Compound	Theory	Remark	Thermochemical threshold at 0 K [eV]
gas-phase dissociative ionization e⁻ + GaHMeCl → GaMeCl⁺ + H + 2 e⁻	CCSD(T)//ωB97X-D3(BJ)	not checked against measurements	10.35
fragmentation of an isolated Ru(CO)(N₂) molecule into Ru(N₂)⁻ and CO upon electron attachment	CCSD(T)//ωB97X-D3(BJ)	not checked against measurements	1.11
the gas-phase dissociative ionization e⁻ + RuCpMe(CO) → RuCp(CO)⁺ + CH3 + 2 e⁻	PBE0-D3(BJ)//ωB97X-D3(BJ)	not checked against measurements	8.94
gas-phase ion-pair formation e⁻ + SiH2Et → SiHEt⁺ + H⁻ + e⁻	ωB97M-V//ωB97X-D3(BJ)	not checked against measurements	10.05
the gas-phase ion-pair formation e⁻ + Mo(CF3)Cl5 → MoCl5⁻ + CF3⁺ + e⁻	ωB97M-V//ωB97X-D3(BJ)	not checked against measurements; far from the other functionals	4.80
gas-phase dissociative ionization e⁻ + GeMe3(StBu) → GeMe2(StBu) + CH3⁺ + 2 e⁻	PBE0-D3(BJ)//ωB97X-D3(BJ)	not checked against measurements	13.18
gas-phase dissociative electron attachment e⁻ + W(NtBu)2(NMe2) → W(NtBu)2⁻ + NMe2	B2GP-PLYP-D3(BJ)//ωB97X-D3(BJ)	not checked against measurements	2.88
gas-phase dissociative ionization e⁻ + Hf(MeCp)Me → Hf(MeCp) + CH3⁺ + 2 e⁻	PBE0-D3(BJ)//ωB97X-D3(BJ)	not checked against measurements	13.05
gas-phase ion-pair formation e⁻ + Ru(OMe)2 → Ru(OMe)⁺ + OCH3⁻ + e⁻	B2GP-PLYP-D3(BJ)//ωB97X-D3(BJ)	not checked against measurements	9.22
gas-phase DEA reaction AlH₃(CO) + e⁻ → AlH₂(CO)⁻ + H	ωB97M-V//ωB97X-D3(BJ)	not checked against measurements	2.31
the gas-phase dissociative electron attachment e⁻ + Ti(NEt2)2 → Ti(NEt2) + NEt2⁻	r²SCAN-D4//ωB97X-D3(BJ)	not checked against measurements; a ground state's spin is unsure	2.82
gas-phase ion-pair formation e⁻ + GaMe2(PH3) → GaMe2⁻ + PH3⁺ + e⁻	r²SCAN-D4//ωB97X-D3(BJ)	not checked against measurements	9.19